We ran PBE on calcium at the lithium position (CaLi) in LiN2NaO6 (space group R-3) (1 in every 4 substituted) and found that its ΔE_sub is -0.96 eV.